First-principles data

1. gaseous Mo(NtBu)Me2, name: (tert-butylimido)dimethylmolybdenum: binary-encounter-Bethe (BEB) theory on Hartree-Fock orbitals with an ωB97M-V threshold (remark: not checked against measurements) total ionization cross section at an incident electron energy of 10 eV 0.370 Å²
2. clean amorphous InGaZnO4 surface, loss peak (mostly the symmetric C-H stretch of CH3 bonded to Al; the lower in wavenumber of 2 such) in the infrared difference spectrum (after less before, reacting groups only, field normal to the surface, 20 cm-1 line width) of the step AlMe2* → AlMe* + Me* (earlier: AlMe3 monomer dissociates at its bond to Me), 1.2 nm² cell: r2SCAN+rVV10 (remark: such values missed their lab check in r2SCAN+rVV10; one small patch, and a learned potential made the glass; the product may have lower forms) harm. freq. 2945 1/cm
3. 4H-silicon carbide in P6_3mc, #186, Re at the C position (Re_C), 4H polytype, quasi-cubic (k) C site, charge +3, Re relaxed off the site, no free-carrier scattering, 1e20 defects/cm³: PBEsol (partly with r2SCAN force constants) + T-matrix and Boltzmann transport (remark: the same calculation in r2SCAN missed its lab check on dopants that give free carriers; from a small supercell, whose images affect the defect strongly) avg. phonon-defect scattering rate (ΔM only, f = 2 THz) 5.4 ns⁻¹, avg. phonon-defect scattering rate (ΔM only, f = 3 THz) 79 ns⁻¹, avg. phonon-defect scattering rate (ΔM only, f = 4 THz) 790 ns⁻¹, avg. phonon-defect scattering rate (ΔM only, f = 6 THz) 120 ns⁻¹, avg. phonon-defect scattering rate (ΔM only, f = 8 THz) 60 ns⁻¹, avg. phonon-defect scattering rate (ΔM only, f = 12 THz) 87 ns⁻¹
4. H-transfer step N2H4(ad) + hfac(ad) → NH2NH(ad) + hfacH(ad) on the (100) facet of Rh, Hhfac: hexafluoroacetylacetone (enol), hfac: hexafluoroacetylacetonate: harmonic transition-state theory on RPBE//rev-vdW-DF2 (remark: a lower minimum lies just before the saddle) log10(kf/s⁻¹) at 200 °C, per site at unit coverages 9.7, log10(kf/s⁻¹) at 300 °C, per site at unit coverages 10.1, log10(kf/s⁻¹) at 400 °C, per site at unit coverages 10.4
5. wurtzite gallium nitride, Pb at the Ga position (Pb_Ga), charge 0, spin 1/2, about C3v symmetry, nucleus: Ga with 4 N at 1.92 to 1.96 Å, 3.96 Å from the atom with the most spin, mean of 6 alike: DD-PBE0 on HSE06 geometries N↑ − N↓ in the atom's Voronoi cell 0.001 electrons
6. reaction Si2H6* → SiH3SiH2* + H* on Ru/Si-terminated CsCl-type RuSi(110) precovered with 13.4 O per nm², 0.97 nm² cell: harmonic transition-state theory on RPBE//rev-vdW-DF2 (remark: the surface itself rearranges; it may split as it lands; the layer has a lower arrangement that the search missed; the saddle has no imaginary mode on a rigid slab; may include a further rebuilding of the surface; DFT didn't follow the whole path; the reactant is unbound in this method, so this means little) log10 of the forward rate constant in s⁻¹ at 200 °C 4.6, log10 of the forward rate constant in s⁻¹ at 300 °C 5.6, log10 of the forward rate constant in s⁻¹ at 400 °C 6.4
7. fluorinated (110) surface of rutile SnO2 with 4.7 terminal and 4.7 bridging F atoms per nm², Mo atom (in Cl2MoO2; bonded to 2 O and 2 Cl, and to 2 F of the surface) of reacted MoO2Cl2 (turned into Cl2FMoO2 (with F from the slab, on F and Sn)), coverage 0.78 per nm²: r2SCAN ΔSCF on r2SCAN+rVV10 geometries (remark: not checked against measurements; other products may be lower; less sure for a transition metal in a compound) Mo 3d5/2 BE shift relative to gas-phase MoO2Cl2 (Mo bonded to 2 O and 2 Cl) -0.22 eV, Mo 3d5/2 initial-state CLS (vs. Mo bonded to 2 O and 2 Cl in gas-phase MoO2Cl2) 1.23 eV, Mo 3d5/2 final-state shift with respect to Mo bonded to 2 O and 2 Cl in the free MoO2Cl2 molecule -1.45 eV
8. O at an interstitial site in amorphous In-Ga oxide (In:Ga = 1:1 at. ratio), at a site where it rests at charge 0 as a peroxide ion, with O bonded to In at 2.26 Å, In at 2.31 Å, In at 2.41 Å, and O bonded to In at 2.16 Å, In at 2.30 Å: HSE06 (relaxed in HSE06) (remark: a learned potential made the glass; not checked against measurements, and a related check on crystals missed; the RPA puts such levels lower in energy; one site in one model) (2-/0) charge transition level below the CBM 1.12 eV
9. W(110) with a terrace I density of 0.9 per nm², etch step *W + *I → WI(g) (the W is an adatom, and takes I from the terrace), 1.13 nm² cell: r2SCAN+rVV10 (remark: not checked against measurements) energy change of the surface reaction up to the adsorbed products, without desorption 0.53 eV
10. Ti(N(CH3)2)2Cl2 adsorbed on Si/Ti-terminated C54-TiSi2(131) (axes a < b < c): optB88-vdW//rev-vdW-DF2 (remark: the same calculation in rev-vdW-DF2 missed its lab check) adsorption energy (negative values indicate binding) -3.34 eV, E_form (ref. Ti(s), CH4(g), NH3(g), HCl(g), H2(g)) -3.60 eV
11. adsorbate-free InN(10-10), reaction GaCl3(g) → GaCl2* + Cl* (dissociative adsorption; GaCl2 goes to the N atom and Cl to the In atom) at two bonded surface atoms (bare In and bare N), 1.61 nm² cell: r2SCAN+rVV10 ZPE(adsorbed state before reaction) − ZPE(separated reactants) 0.04 eV
12. zincblende gallium arsenide, Be at the Ga position next to an As-site vacancy (Be_Ga–V_As), charge +1, spin 1/2, about Cs symmetry, nucleus: Ga with 3 As at 2.45 to 2.46 Å, with the most spin: DD-PBE0 on HSE06 geometries (remark: this charge is never the stable one; the isotropic part lacks core polarization) gallium-69 contact hyperfine constant 756 MHz, dipolar hyperfine coupling T(⁶⁹Ga) (A∥ = A_iso + 2T) 66.5 MHz
13. indium phosphide (InP) in F-43m, #216, As_In at the In core of the 90° Shockley partial dislocation, Burgers vector 1/6⟨112⟩, line along ⟨110⟩, glide plane (111), core structure: glide set, with the double-period reconstruction, one defect per 16.7 Å of line: r2SCAN (remark: this method missed its lab check in Si) dislocation binding energy of the defect with charge 0, positive if attractive 1.22 eV
14. vanadium (V) in Im-3m, #229, in tension along [111], other stresses relaxed: r2SCAN elastic modulus E in the small-strain limit 39 GPa
15. isolated slab with 8 metal-atom layers built from bulk P42/nmc Hf0.5Zr0.5O2 in the (100) orientation, indexed on a 3.6 × 3.6 × 5.2 Å cell, Hf and Zr in alternate planes, with 3 HF taken up on each face per 37 Å² cell: r2SCAN+rVV10 (remark: not checked against measurements; it may have no barrier to the lower form; sensitive to the arrangement of H; only metastable) layer-resolved ECoN, cation layer 1 from the higher-E_vac surface 5.8, layer-resolved ECoN, cation layer 2 from the higher-E_vac surface 7.0, layer-resolved ECoN, cation layer 3 from the higher-E_vac surface 6.9, layer-resolved ECoN, cation layer 4 from the higher-E_vac surface 6.7, layer-resolved ECoN, cation layer 5 from the higher-E_vac surface 6.4, layer-resolved ECoN, cation layer 6 from the higher-E_vac surface 6.5
16. one N2 molecule on suspended single-layer 1H-MoS2 containing an S divacancy made of one vacancy per face, as close together as possible: RPBE-D3(0) on r2SCAN+rVV10 geometries (remark: r2SCAN+rVV10 missed its lab check on the few such cases measured; one such state, which may not be the lowest) E(chemisorbed) − E(free gas) -1.71 eV
17. interstitial oxygen near the interface between amorphous HfO2 and the underlying amorphous InGa3Zn2O8, 2.5 Å into the amorphous HfO2 from interface 1, bonded to 2 Hf + 1 O at charge +2, bonded to 3 Hf + 1 Zn at charge -2: r2SCAN (remark: one site in one model; shallow levels aren't counted; includes a wider rearrangement of the stack; the defect moves or rebonds away from this site; its depth differs with its charge) equilibrium charge state for EF = E_VBM of a-InGa3Zn2O8 2 e, defect charge state with the Fermi level at the conduction band edge of amorphous InGa3Zn2O8 -2 e
18. amorphous In-Zn oxide (In:Zn = 1:2), Zn atom (bonded to 5 O; 3.66 Å from the defect) at an O vacancy holding two H (charge 0; as two H on metals; the missing O was bonded to 2 In and 1 Zn; nearest metals Zn at 1.8 Å, In at 1.9 Å, In at 2.4 Å, In at 3.1 Å and Zn at 3.6 Å): LAK on r2SCAN geometries (remark: such values missed their lab check; a learned potential made the glass) electric quadrupole interaction constant C_Q(⁶⁷Zn) -29.1 MHz
19. gas-phase formation of BBr2Cl and TiBrCl3 from BBr3 and TiCl4 via ligand exchange: r2SCAN-D4//ωB97X-D3(BJ) (remark: not checked against measurements) 298 K reaction enthalpy -11.5 kJ/mol
20. bixbyite yttrium oxide, Co at the Y position (Co_Y), charge +2, spin 3, on the Y site with 6 O at a mean 2.28 Å, about C1 symmetry, nucleus: O with 1 Co at 1.85 Å and 3 Y at 2.47 to 2.59 Å, 1.85 Å from the atom with the most spin: HSE06 (remark: a lower, rearranged state exists) ¹⁷O HFC principal value Aii (lowest in magnitude) -8.88 MHz, intermediate-magnitude principal value of the ¹⁷O hyperfine tensor -11.7 MHz, largest-magnitude principal value of the ¹⁷O hyperfine tensor -16.6 MHz, core-polarisation term of the isotropic ¹⁷O HFCC 9.87 MHz
21. HF/β-Si3N4(0001) (adsorbed amount 4.0 nm⁻², surface groups before adsorption: 6.0 F/nm² and 6.0 NH/nm²), removal of one surface atom as SiF4(g), 1.50 nm² cell: HSE06//r2SCAN+rVV10 (remark: not checked against measurements; a rebuilt layer, which a real surface needn't reach; an upper bound) ΔE_rem (minimum over sites found, any ligands supplied by the surface) 3.10 eV
22. amorphous In-Ga-Zn oxide (In:Ga:Zn = 3:1:1), O atom (bonded to 3 In at 2.10 to 2.14 Å), defect-free, quenched sample 8: HSE06 on r2SCAN geometries (remark: such values missed their lab check; a learned potential made the glass) ¹⁷O quadrupolar coupling constant C_Q 4.70 MHz
23. non-crystalline In–Ga–Zn oxide with [In]:[Ga]:[Zn] = 1:2:1, O atom (bonded to 2 Ga and 1 Zn at 1.84 to 1.99 Å), defect-free, quenched sample 7: r2SCAN (remark: such values missed their lab check; a learned potential made the glass) ¹⁷O quadrupolar coupling constant C_Q 5.61 MHz, asymmetry parameter η of the electric field gradient tensor 0.41
24. gallium antimonide (GaSb) in F-43m, #216, in compression along [100], other stresses relaxed: r2SCAN elastic modulus E in the small-strain limit 64 GPa